First-principles data

We ran RPBE + defect scattering theory on a tungsten atom occupying a silicon lattice site in CoSi2 in Fm-3m, No. 225 (remark: not checked against measurements) and found that its residual resistivity in the dilute limit is 12.5 μΩ cm per at.%.
When the band of the Si-Si stretch of SiH3 bonded to Si (mixed with the Si-Si stretch of SiH2 bonded to two Si; motion of the slab's own bonds; one mode per cell) at the reacting site after the step Si2H6(g) → Si2H5* + H* (at an adatom and the nearest rest atom (bare Si and bare Si)) on clean Si(111)-2×2 with adatoms (cell area 1.5 nm²) is calculated with r2SCAN+rVV10 (remark: the product may have lower forms), the harmonic wavenumber is 400 cm-1.